First-principles data

## BaMn2Bi2 (space group I4/mmm)
GGA-PBEsol results
V/N: 27 Å³ per atom

## ordered Cs0.5K0.5PO2 (space group C2)
GGA-PBEsol results
V/N: 19 Å³ per atom

## LiZrPdIn (space group F-43m)
r²SCAN results
hole conductivity effective mass (directional harmonic mean): 0.612 mₑ

## ZnGeAs2 (space group P-4m2)
PET-MAD-S 1.6 (machine-learned potential) results
mean κ_lat (T = 300 K): 26.95 W m-1 K-1
lattice thermal conductivity κ⊥ (normal to c) at 300 K: 28.41 W m-1 K-1
c-axis component of the lattice thermal conductivity tensor at 300 K: 24.03 W m-1 K-1
isotopically pure lattice thermal conductivity κ_pure at 300 K, averaged over x, y and z: 28.32 W m-1 K-1
experimental value: ZnGeAs2 (I-42d): thermal conductivity = 10.5 W/(m K) (298 K), thermal conductivity = 0.11 W/(cm K) (300 K)

## Au2CuSn (space group R3m)
GGA-PBEsol results
formation enthalpy: 0.0 eV atom⁻¹

## Ga2BP3 (space group Imm2)
GGA-PBEsol results
bulk modulus: 104 GPa

## TaTi2W3C3 (space group P3m1)
r²SCAN results
density of states within about 0.2 eV of the Fermi energy: 0.407 states/eV per atom

## Sc2Ru3Ir (space group R-3m)
SevenNet-l3i5 (machine-learned potential) results
remark: without LO-TO splitting
top zone-centre optical mode: 305 cm^-1